First-principles data

YFe2GeP(100) surface [I4mm] (5.8 Å thin film) was studied in DFT-PBEsol (remark: doubtful), where its surface energy equals 2.32 J/m2.
As measured, bulk BaF2 (cubic fluorite, Fm-3m) has a band gap of 11.0 eV. cubic barium fluoride(110) surface (4.3 Å thin film) was studied in LDA (VWN), where its computed band gap equals 6.02 eV.
Cs2Sb(110) surface [Pnma] (8.8 Å thin film) was studied in DFT (LDA) (remark: doubtful: it includes the strain energy of another functional's geometry), where its surface energy equals 0.32 J/m2.
A sheet of CdBr2 [R-3m] (4 layers) was studied in MVS, where its ionization energy equals 7.97 eV.
A neutral Mg interstitial (Mg_i) in Mg3Cd3S4Te2 [Cm] (calculated in a cell of 36 atoms) was studied in DFT-HSE06 (remark: doubtful), where its net spin moment of the cell equals 0.224 μB and its largest spin moment on one atom equals 0.034 μB.
SiCN2 [Pmn21] was studied in DFT-PBEsol, where its computed band gap equals 1.36 eV.
Within TPSS, Zr3Si2Ge [C2/c] (remark: doubtful: it includes the strain energy of another functional's geometry) is found to have an energy of mixing from ZrSi and ZrGe in the Cmcm structure of 9.555 meV/atom.
The (110) surface of Ba3ZnN2O [P4/mmm] (14.4 Å film) was studied in DFT-HSE06, where its surface energy equals 0.35 J/m2.
ZrCuGaSe3 [Cmcm] was studied in DFT-HSE06, where its computed smallest direct gap equals 0.988 eV.
Within r²SCAN+D3(BJ), Hf5S5Se3Te2 [Cm] is found to have a formation energy of -1.60 eV/atom.
Within DFT-r2SCAN, Ga on the Cd site (GaCd) (site 5 of 6) in Cd6Se5Te [Pm] (1 out of 12) is found to have a lattice constant a of 7.601 Å, a lattice constant b of 4.399 Å, a lattice constant c of 10.69 Å, a mean distance from the doped site to its 4 nearest neighbours of 2.537 Å and a change in volume per atom of -0.374 %.
Fe4Co3 [I4/mmm] was studied in DFT-r2SCAN, where its density of states within about 0.2 eV of the Fermi level equals 0.395 states/eV per atom, its spin polarisation near the Fermi level equals -32.46 % and its largest spin moment on one atom equals 3.083 μB.
La2Sc4Ge3O2(101) surface [I4/mmm] (8.4 Å thin film) was studied in DFT (LDA) (remark: doubtful: it includes the strain energy of another functional's geometry), where its surface energy equals 1.40 J/m2.
Within DFT-HSE06, the (100) surface of CsNaTe [P4/nmm] (10.5 Å film) is found to have a surface energy of 0.25 J/m2.
Within DFT (LDA), neutral antisite Ti on the Ge sublattice (Ti_Ge) in TiVGe [I4/mmm] (supercell size: 30 atoms, reference: pure elements) (remark: doubtful: it includes the strain energy of another functional's geometry) is found to have a formation energy of 3.25 eV.
Within DFT-PBEsol, Zn on the Ni site (ZnNi) in Mg2Ni3As [R-3m] (1 out of 12) is found to have a density of states within about 0.4 eV of the Fermi level of 0.497 states/eV per atom.
Within DFT-r2SCAN, neutral antisite Al on the In sublattice (AlIn) (site 3 of 3) in In5AlP6 [Pmm2] (supercell size: 24 atoms, reference: pure elements) is found to have a formation energy of -0.62 eV.
In the lab, bulk CoGe2 (phase not stated) shows a band gap of 0 eV (metallic, no gap). Within BLYP, cobalt digermanide(101) surface [I4/mcm] (3.8 Å thin film) is found to have a computed band gap of 0.00 eV.
Be on the Si site (BeSi) in barium disilicide [P4332] (with 12.5% beryllium) was studied in AM05, where its computed gap between filled and empty levels equals 0.000 eV.
Within PBEsol+DMFT, Fe2Co4CGe2(101) surface [I4/mmm] (8.3 Å thin film) is found to have a largest lasting moment of a d shell in the paramagnet of 1.841 μB, a largest instantaneous moment of a d shell of 2.325 μB and a mass enhancement of the quasiparticles of 2.724.
Within DD-r²SCANH, Sr3STeSe [P2/m] is found to have a computed band gap of 3.25 eV.
Within DFT-PBEsol, LaYAgCu(110) surface [P4mm] (10.0 Å thin film) is found to have a computed band gap of 0.00 eV.
Within PET-MAD-S 1.6 (machine-learned potential), Si on the Ge site (SiGe) in tungsten digermanide [I4/mmm] (1 out of 18) is found to have a substitution energy of -0.51 eV.
The neutral Ni vacancy (VNi) in NiCu7 [P2/m] (Ni-rich environment, 32 atoms per supercell) was studied in vdW-DF-C09 (remark: doubtful: it includes the strain energy of another functional's geometry), where its formation energy equals 1.71 eV.
The neutral N vacancy (VN) in H2HgNCl [Pmma] (calculated in a cell of 40 atoms) was studied in rVV10, where its net spin moment of the cell equals 1 μB and its largest spin moment on one atom equals 0.116 μB.
LaNiSb(11-20) surface [P63/mmc] (4.4 Å thin film) was studied in r²SCAN+rVV10, where its electron affinity equals 3.60 eV.
The neutral Li vacancy (VLi) in FrLiMgTe2 [I-4m2] (calculated in a cell of 25 atoms) was studied in MS1, where its net spin moment of the cell equals 0.998 μB and its largest spin moment on one atom equals 0.097 μB.
Cu4Zn5(110) surface [I4/mmm] (11.2 Å thin film) was studied in DFT-PBEsol, where its surface energy equals 1.36 J/m2.
Within DFT (LDA), Hf2ZnIn [P4/mmm] is found to have a formation energy of -0.23 eV/atom.
MgZr3Pt2PdAl2 [Cm] was studied in TM, where its density of states within about 0.4 eV of the Fermi level equals 0.575 states/eV per atom.
FeCoNi3(110) surface [I4mm] (3.5 Å thin film) was studied in r²SCAN+rVV10, where its surface energy equals 2.75 J/m2.
Within DFT-PBEsol, Ta3Nb4Rh [P4/mmm] (remark: without LO-TO splitting) is found to have a highest zone-center phonon frequency of 213 cm-1.